* La7O48Sb8SrTi8 [C2, #5]: r2SCANh formation energy -2.80 eV/atom
* As8Cd7MoSb8Sn8 [P1, #1]: r2SCANh formation energy -0.07 eV/atom
* V7O13 [P-1]: r2SCAN meta-GGA formation energy -2.66 eV/atom; vs measured: formation enthalpy = -4811.5 kJ/mol (298 K)
* MnSi2Th [Cmcm, #63]: r2SCAN meta-GGA formation energy -0.63 eV/atom
* Ca3PdP2 [Pnma]: r2SCAN meta-GGA formation energy -1.20 eV/atom
* Ca3OSb2 [Cmcm, #63]: r2SCAN+rVV10 formation energy -1.76 eV/atom
* Hg3S2F2 [I213]: r2SCAN+rVV10 formation energy -0.92 eV/atom
* Nb5Si3 (pentaniobium trisilicide) [I4/mcm, #140]: r2SCAN+rVV10 formation energy -0.75 eV/atom; vs measured: formation enthalpy = -486 kJ/mol (298 K)
* MnSnO3 (manganese metastannate) [R3c, #161]: r2SCAN+U+rVV10 formation energy -1.98 eV/atom
* Co2Ni3Th [P6/mmm, #191]: r2SCAN meta-GGA formation energy -0.17 eV/atom
* Sc2Te [Pnma]: r2SCAN meta-GGA formation energy -0.92 eV/atom
* Ca7HgIn16O32 [P-43m], no spin: r2SCANh formation energy -2.15 eV/atom
* AgCd2GaO4 [I-42m, #121]: r2SCAN meta-GGA formation energy -1.25 eV/atom
* HgSSe4Zn4 [Imm2, #44]: r2SCAN meta-GGA formation energy -0.74 eV/atom
* Ca2Cu2Li [Cmmm, #65]: r2SCAN+rVV10 formation energy -0.04 eV/atom
* Sr2Ge [Fm-3m], no spin: B3LYP formation energy -0.69 eV/atom
* Ca3In2Mg [Cmmm, #65]: r2SCAN meta-GGA formation energy -0.43 eV/atom
* Ho2Se3 (holmium(III) selenide) [Fddd, #70]: r2SCAN+rVV10 formation energy -2.19 eV/atom
* B2GdHO5 [P2_1/c, #14]: r2SCAN meta-GGA formation energy -2.73 eV/atom
* Al31C16SbSe8S8 [P1]: r2SCANh formation energy -0.60 eV/atom
* Al2Mg2S5 [P-3m1, #164]: r2SCAN meta-GGA formation energy -1.45 eV/atom
* Ti3PdZn2 [Pmmm], no spin: r2SCAN meta-GGA formation energy -0.31 eV/atom
* MgO8Zn7 [P3m1, #156]: r2SCAN meta-GGA formation energy -1.79 eV/atom
* AlMnO5Si [Pnnm, #58]: r2SCAN+U formation energy -2.88 eV/atom
* Rb2WO4 (rubidium tungstate) [C2/m, #12]: r2SCAN meta-GGA formation energy -2.36 eV/atom
* Al7AsInLa7O24 [P1, #1]: r2SCANh formation energy -3.32 eV/atom
* Ge16NTa48 [P1, #1], spin-restricted: r2SCAN meta-GGA formation energy -0.32 eV/atom
* AlBa2Ge2 [C2/m, #12]: GGA-PBEsol formation energy -0.55 eV/atom
* Ba2O5Ta [Pnma, #62]: r2SCAN meta-GGA formation energy -2.98 eV/atom
* GaGe2NdO7 [P2_1/c, #14]: r2SCAN+rVV10 formation energy -2.42 eV/atom
* B2Co2La [I4/mmm, #139]: r2SCAN meta-GGA formation energy -0.44 eV/atom
* alpha-mercury, spin-restricted: r2SCAN+rVV10 formation energy 0.00 eV/atom